Calculated properties

Crystal & System & Method & Remark & Q$_{Bader}$ of Ru (ground state) [e] & Bader charge on Ru in the core-hole state, including the charge of the hole [e] & Peak-to-peak variation of the initial-state ruthenium 3d5/2 shift among like atoms [eV] \\
\hline
pristine ruthenium (0001) substrate & surface Ru atom (bonded to H and 9 Ru, and to Si of the adsorbate; 0.1 Å above the adsorbate-free surface's top heavy atom; one of 2 alike) beside reacted SiH2(NEt2)2 (split into C8H20N2Si (on Ru) and 2 × H (on Ru)), areal coverage of 0.63 per square nanometer & r2SCAN on r2SCAN+rVV10 geometries & other products may be lower & -0.22 & -0.49 & 0.08 \\